Computed values

HSE06 gives Se on C's site in C in Fd-3m (charge -1, spin 1/2, about Cs symmetry, nucleus: C with 3 C at 1.51 to 1.52 Å and 1 Se at 1.87 Å, 1.87 Å from the atom with the most spin, the lower in isotropic coupling's size of 2 such) (remark: this charge is never the stable one; probably depends on the cell's size) an isotropic ¹³C hyperfine coupling constant of 131 MHz, an axial component b of the carbon-13 hyperfine tensor (A∥ = a + 2b) of 7.18 MHz, a N↑ − N↓ in the atom's Voronoi cell of 0.079 electrons, a spin-up minus spin-down s occupation in the atom's PAW sphere of 0.017 electrons and a local p-channel spin population (PAW-sphere projection) of 0.039 electrons. rev-vdW-DF2 predicts that Sn_5 on clean Ge(100)-p(2×2) with buckled dimers (most stable configuration found, no reaction with the surface) (remark: the same calculation in r2SCAN+rVV10 missed its lab check; the flat form isn't level) has a binding energy per atom relative to isolated adatoms (positive = bound) of 0.31 eV, a detachment energy of one atom to an isolated adatom of 0.22 eV and a fragmentation energy into adsorbed clusters of 3 and 2 atoms of 0.07 eV.